Computed values

When tetrakis(dimethylamido)hafnium adsorbed on a full inhibitor layer of FC6H4NH2 (bound by FC6H4NH2 + OH* → C6H5NF* + H2O; 3.3 per nm²) on amorphous HfO2 with 6.7 OH per 100 Å² of surface (1.19 nm² of surface per supercell) is calculated with HSE06-D3(BJ)//r2SCAN+rVV10 (remark: not checked against measurements; one patch of a glass that a learned potential made), the molecular adsorption energy (negative if bound) is -0.85 eV.